First-principles data

reaction Al(CH3)3* → Al(CH3)2* + CH3* on Al-terminated RuAl(100) precovered with 3.1 (Cp) per nm², slab area 1.61 × 10⁻¹⁴ cm² per cell
functional: r2SCAN+rVV10//rev-vdW-DF2
remark: this method puts whole depositions too far uphill; an adsorbed state may be short-lived
ΔE of reaction with adsorbates at infinite separation: 0.11 eV

Si28B6P4O75 model of BPSG with three B and two P for every 14 Si, reaction Si-O + HBr → Si-Br + H-O of one molecule with one Si-O bond, at one 1.6 Å bond selected for low product energy, attacked Si coordinated by 4 O, leaving O by 1 B and 1 Si, Si–O–B angle 140°
functional: PBE0-D3(BJ) on r2SCAN+rVV10 geometries
remark: the same calculation in r2SCAN+rVV10 missed its lab check on reaction energies; the glass is a bond-switching model
E(product) − E(empty glass) − E(free molecule): -0.22 eV

CH3I_ads → CH3_ads + I_ads on aluminum-terminated Ni2Al3(10-11)
functional: optB88-vdW//rev-vdW-DF2
remark: not checked against measurements
ΔE of reaction with adsorbates at infinite separation: -2.44 eV

cyclo[CH(CH3)CH2CH2CH2CH2]* → cyclo[C(CH3)CH2CH2CH2CH2]* + H* on the Si-terminated ZrSi2(021) surface (axes c < a < b)
functional: rev-vdW-DF2
remark: not checked against measurements
ΔE of reaction with adsorbates at infinite separation: -0.45 eV

dissociation of Mo(NH)(PF3)4* into Mo(PF3)4* and NH* on Mo/N-terminated β-Mo2N(001)
functional: r2SCAN+rVV10//rev-vdW-DF2
remark: this method puts whole depositions too far uphill; a bond is so stretched that an adsorbate may be little more than its pieces
ΔE of reaction with adsorbates at infinite separation: -0.12 eV

NH2- and H-covered AlN(10-10), each outermost Al bearing one NH2 and each outermost N one H, reaction N-AlEt2* + NH2 → N-AlEt(NH2)* + Et (ligand's substitution by a radical; following N-H* + AlEt3 → N-AlEt2* + C2H6; the grafted Al is bonded to one N and one NH2 of the surface), slab model with a 0.93 nm² lateral cell
functional: HSE06-D3(BJ)//r2SCAN+rVV10
remark: not checked against measurements
reaction energy with both reactants and products at infinite separation: -1.55 eV

rutile SnO2(110), hydroxylated with 4.7 terminal OH/nm² and 4.7 bridging OH/nm², reaction O-In(acac)2* + H2O → O-In(OH)(acac)* + Hacac (co-reactant's ligand exchange; following O-H* + In(acac)3 → O-In(acac)2* + Hacac; the grafted In is bonded to one O and one OH of the surface), slab model with a 1.29 nm² lateral cell
functional: HSE06-D3(BJ)//r2SCAN+rVV10
remark: not checked against measurements; other bonds change too; sensitive to the slab's thickness
reaction energy with both reactants and products at infinite separation: 0.55 eV
energy change from separated reactants to products still adsorbed on the surface: -0.62 eV
energy of desorption of the gaseous product: 1.17 eV

decomposition of CH3OH* into CH2OH* and H* over the Mo/Si-terminated (110) facet of MoSi2 in its tetragonal phase
functional: RPBE//rev-vdW-DF2
remark: not checked against measurements
ΔE of reaction with adsorbates at infinite separation: 0.66 eV

HCOOH(ads) → CHOH(ads) + O(ads) on Mo(110) at a PF3 precoverage of 3.6 nm⁻², slab area 1.12 × 10⁻¹⁴ cm² per cell
functional: rev-vdW-DF2
remark: not checked against measurements
ΔE of reaction with adsorbates at infinite separation: -1.19 eV

anatase TiO2(001) without adsorbates, etch step *TiCl3 + HCl(g) → *TiCl3-Cl + H (on 1 Cl) (HCl splitting its H-Cl bond; once the site has reacted with 3 HCl), periodic surface cell, 1.28 nm² in area
functional: HSE06-D3(BJ)//r2SCAN+rVV10
remark: not checked against measurements; other bonds change too; the product isn't quite the equation's; the surface is metastable, as it has a lower form
ΔE_rxn (separated reactants → product): -0.76 eV

reaction Zr(CH3)2Cp2* → Zr(CH3)2(Cp)* + (Cp)* on Al-terminated D023-ZrAl3(110)
functional: rev-vdW-DF2
remark: this method puts whole depositions too far uphill
ΔE of reaction with adsorbates at infinite separation: -0.79 eV

CaMgSi2O6 (amorphous), reaction Ca-O + NH3 → Ca-NH2 + H-O of one molecule with one Ca-O bond, one representative bond (d = 2.36 Å), attacked Ca with 6 O neighbours, leaving O with 1 Si, 1 Mg and 1 Ca neighbours at 104° and 129° to the bond
functional: r2SCAN on r2SCAN+rVV10 geometries
remark: the same calculation in r2SCAN+rVV10 missed its lab check on reaction energies; a learned potential made the glass; other bonds change too; the search is unsure in glasses with a metal; the attacked bond doesn't fully break
E(product) − E(empty glass) − E(free molecule): 2.02 eV

reaction NiCl2* + SiH3* → NiCl* + SiH3Cl* on Ni/Si-terminated NiSi(010) (axes b < a < c)
functional: r2SCAN+rVV10//rev-vdW-DF2
remark: this method puts whole depositions too far uphill; a pose with a barely broken bond is lower
ΔE of reaction with adsorbates at infinite separation: -0.02 eV

reaction Ta(NH3)Cp(CO)* → Ta(NH3)(Cp)* + CO* on N-terminated ε-TaN(10-11)
functional: optB88-vdW//rev-vdW-DF2
remark: this method puts whole depositions too far uphill
ΔE of reaction with adsorbates at infinite separation: 0.72 eV

adsorbed CHCOH → adsorbed CCOH + adsorbed H on η2-CuAl(001) with Al/Cu termination, lattice axes labelled so that b < c < a
functional: optB88-vdW//rev-vdW-DF2
remark: not checked against measurements
ΔE of reaction with adsorbates at infinite separation: 0.48 eV

GeSe (amorphous), reaction Ge-Se + HF → Ge-F + H-Se of one molecule with one Ge-Se bond, minimum encountered when sampling such bonds
functional: r2SCAN+rVV10
remark: this method missed its lab check on reaction energies; a learned potential made the glass
E(product) − E(empty glass) − E(free molecule): -0.28 eV

Al3O3N (amorphous), reaction Al-N + H2 → Al-H + H-N of one molecule with one Al-N bond, on average for 3 bonds taken as representative
functional: r2SCAN+rVV10
remark: this method missed its lab check on reaction energies; a learned potential made the glass; the search is unsure in glasses with a metal; at some sites the attacked bond doesn't fully break
E(product) − E(empty glass) − E(free molecule): 1.89 eV

hydroxylated α-Al2O3(0001), with 15.3 bridging OH per nm², reaction O-H* + O-Al(acac)2* → (O)2Al(acac)* + Hacac (later ligand exchange; following O-H* + Al(acac)3 → O-Al(acac)2* + Hacac; the grafted Al is bonded to one O and two OH of the surface), 1.37 nm² cell
functional: RPBE//r2SCAN+rVV10
remark: not checked against measurements
reaction energy ΔE with the products at infinite separation: 0.30 eV
reaction energy to the infinitely separated products, at the most favorable site found: -0.13 eV
ΔE_rxn to the adsorbed products, prior to product desorption: 0.71 eV
volatile by-product desorption energy: -0.41 eV

amorphous SiO2 with a surface concentration of 1.4 free –OH sites/nm², etch step (*O)3Si(OH) + HF(g) → (*O)2SiF(OH) + *OH (HF breaking the Si-O back bond, with a neighbouring group of the surface as the proton's relay), Si site with initial Si-O bond lengths of 1.62, 1.63, 1.65 and 1.66 Å, cleavage of the 1.63 Å bond, 1.45 nm² surface cell
functional: r2SCAN+rVV10
remark: not checked against measurements; one patch of a glass that a learned potential made; one site of one small amorphous model; the surface is metastable, as it has a lower form
E(product) − E(separated reactants) at the best site found: -2.13 eV

dissociation of SiOC(CF3)(CHC(CF3)(O))* into hfac* and Si* on Rh(100), hfac: hexafluoroacetylacetonate
functional: optB88-vdW//rev-vdW-DF2
remark: not checked against measurements
ΔE of reaction with adsorbates at infinite separation: -0.29 eV

(110)-oriented GaP with a clean surface, etch step (*F)(*PH)GaF2 → the surface without it + GaF3(g) (GaF3 leaving; once the site has reacted with 3 HF), periodic surface cell, 1.25 nm² in area
functional: rev-vdW-DF2//r2SCAN+rVV10
remark: not checked against measurements
overall reaction energy to the desorbed products: 1.87 eV
ΔE_des of the gaseous product: 1.83 eV

the reaction Ti(N(CH3)2)2Cl* → Ti(N(CH3)2)Cl* + N(CH3)2* on Si/Ti-terminated C54-TiSi2(131) (axes a < b < c)
functional: r2SCAN+rVV10//rev-vdW-DF2
remark: this method puts whole depositions too far uphill
ΔE of reaction with adsorbates at infinite separation: 0.19 eV

the reaction cyclo[C(CH2CH3)(SiI2)CHCHCHCH]* → cyclo[C(CH2CH3)(SiI)CHCHCHCH]* + I* on Co/Si-terminated CoSi2(110)
functional: optB88-vdW//rev-vdW-DF2
remark: not checked against measurements
ΔE of reaction with adsorbates at infinite separation: -0.37 eV

reaction Ni(acac)2* → Ni(acac)* + acac* on Al-terminated NiAl(100), acac: acetylacetonate
functional: rev-vdW-DF2
remark: this method puts whole depositions too far uphill
ΔE of reaction with adsorbates at infinite separation: -0.80 eV